Calculated properties

Within GGA-PBEsol, the (010) surface of CuSc (Cmcm) (14.8 Å film) is found to have an average nearest-neighbour interatomic distance of 2.645 Å, a film thickness measured between the outermost atomic centers of 12.52 Å and a minimum atomic pair distance r_min of 2.613 Å.

Within GGA-PBE, the (010) face of GeZrO₄ (P2₁/m) (7.4 Å thin film) is found to have an average nearest-neighbour interatomic distance of 1.860 Å, a film thickness measured between the outermost atomic centers of 6.193 Å and a minimum atomic pair distance r_min of 1.789 Å.

The (001) surface of Mo (Im-3m) (9.5 Å film) was studied in GGA-PBE, where its average nearest-neighbour interatomic distance equals 2.649 Å, its film thickness measured between the outermost atomic centers equals 7.585 Å and its minimum atomic pair distance r_min equals 2.624 Å.

Within r2SCAN+D3(BJ), a freestanding sheet of Mo₃WS₄Se₄ (R3m) (2 layers thick) is found to have an average nearest-neighbour interatomic distance of 2.444 Å, a height difference Δz between the highest and lowest atoms of 9.562 Å and an average interlayer spacing of 6.342 Å.

A freestanding sheet of W₂ZrMoSe₈ was studied in GGA-PBEsol, where its average nearest-neighbour interatomic distance equals 2.539 Å, its height difference Δz between the highest and lowest atoms equals 3.417 Å, its unit cell dimension a equals 6.727 Å, its b-axis lattice constant equals 11.69 Å, its Mo–neighbour distance averaged over the 6 closest atoms equals 2.544 Å and its Zr–neighbour distance averaged over the 6 closest atoms equals 2.626 Å.

The (11-20) face of Ga₃AsSb₂ (P3m1) (8.5 Å thin film) was studied in GGA-PBEsol, where its average nearest-neighbour interatomic distance equals 2.540 Å, its film thickness measured between the outermost atomic centers equals 7.157 Å and its minimum atomic pair distance r_min equals 2.428 Å.

The (100) surface of HfZrN (Pmn21) (8.2 Å film) was studied in GGA-PBE, where its average nearest-neighbour interatomic distance equals 2.167 Å, its film thickness measured between the outermost atomic centers equals 6.385 Å and its minimum atomic pair distance r_min equals 2.068 Å.

A sheet of ZrSeS2 (Pm) (2 layers) was studied in r2SCAN+D3(BJ), where its average nearest-neighbour interatomic distance equals 2.390 Å, its height difference Δz between the highest and lowest atoms equals 15.39 Å and its average interlayer spacing equals 9.206 Å.